- bare Al(111) surface, O atom (bonded to 3 Al of the surface) of reacted NO (split into N (on Al) and O (on Al)), adsorbed at a surface density of 0.91 × 10¹⁴ per cm²: r²SCAN ΔSCF on r²SCAN+rVV10 geometries (remark: its lab check passed, but had no case like this; other products may be lower) E_B(O 1s) (E_F = 0, calibrated to one experimental line) 530.95 eV
- bilayer of H-WSeTe (Te-W-Se from the bottom) on H-WSeTe (Se-W-Te from the bottom) in AbA BaB stacking, sites labeled bottom to top, uppercase for anions and lowercase for cations: HSE06 on r²SCAN+rVV10 geometries (remark: not checked against measurements) E_v(K) vs. top-surface vacuum level -5.593 eV, layer-projected weight of the valence band maximum (VBM) on layer 1 from the bottom 50 %, layer-projected weight of the valence band maximum (VBM) on layer 2 from the bottom 50 %, conduction-band minimum (CBM) located 0.58 of the way from Γ to K, measured from the upper-surface vacuum level -3.966 eV, share of the CBM partial charge density in layer 1 from the bottom 50 %, share of the CBM partial charge density in layer 2 from the bottom 50 %
- cubic Rh (Fm3̄m, No. 225), randomly distributed Ta_Rh substitutional defects, c = 5.8/100 per lattice site, no phonons, direction-averaged: LDA + Kubo-Greenwood on PBEsol geometries electrical resistivity in the T → 0 limit 15.5 uOhm cm, specific residual resistivity of the defects ρ_0/c 2.7 μΩ cm per % of sites
- baddeleyite-type HfO₂, W interstitial defect, charge 0, atom: O with 3 Hf at 2.13 to 2.17 Å and 1 W at 2.17 Å, 2.2 Å from the defect: PBEsol ΔSCF on r²SCAN geometries (remark: such values missed their lab check; the ground state's spin is unsure) O 1s BE shift referenced to the same crystallographic site in the pristine host 0.57 eV, O 1s BE shift referenced to the mean over O sites in the pristine host 0.33 eV
- β-Si₃N₄(0001) slab terminated by 6.0 NH₂ and 6.0 NH per square nanometer of surface, C atom (in C4H13N2Si; bonded to 2 H, N and C; one of 2 alike) of the adsorbed product of the step N-SiH2(NEt2)* + NH2 → N-SiH(NH2)(NEt2)* + H (earlier: SiH2(NEt2)2 binds at N-H and loses NEt2 as HNEt2), adsorbed at a surface density of 0.67 × 10¹⁴ per cm²: PBEsol ΔSCF on r²SCAN+rVV10 geometries (remark: its lab check passed, but had no case like this; the product may have lower forms) C 1s core ionization energy (relative to the vacuum level of the surface with no adsorbate, calibrated using one experimental peak) 289.93 eV
- indium gallium oxide (amorphous, 2 In per 1 Ga), Ga atom (bonded to 5 O; 2.50 Å from the defect) at two interstitial H from a split H2 (charge 0; as one H on metal and a hydroxyl; the metals nearest to either H are In at 1.7 Å, Ga at 2.5 Å, In at 2.7 Å, In at 2.8 Å and In at 3.0 Å): LAK on r²SCAN geometries (remark: such values missed their lab check; a learned potential made the glass) ⁷¹Ga quadrupolar coupling constant C_Q 18.7 MHz
- indium gallium oxide (amorphous, 1 In per 5 Ga), O atom (bonded to 4 Ga; 3.03 Å from the defect) at an O vacancy (charge 0; the missing O was bonded to 3 Ga; nearest metals Ga at 1.4 Å, Ga at 1.7 Å, Ga at 2.8 Å, Ga at 3.1 Å and Ga at 3.3 Å): HSE06 on r²SCAN geometries (remark: such values missed their lab check; a learned potential made the glass; includes a lasting rearrangement of the glass; the sign means little, as η is near 1) ¹⁷O quadrupolar coupling constant C_Q 2.78 MHz
- (101)-oriented alpha-cristobalite SiO₂ with a silanol number of 4.9 OH/nm2 (all single silanols), reaction O-H* + Si2Cl6 + H2O → O-Si(SiCl3)Cl2* + HCl + H2O (first ligand exchange; SiCl3 = trichlorosilyl), 1.63 nm² supercell: HSE06-D3(BJ)//r²SCAN+rVV10 (remark: r2SCAN+rVV10 missed its lab check on barriers) intrinsic activation energy (adsorbed state to transition state) 0.57 eV, TS energy relative to isolated reactants -0.89 eV, activation barrier for the reverse reaction, starting from the adsorbed products 0.72 eV, effective barrier with desorption included (largest climb from any state to a later one along the reaction path) 0.95 eV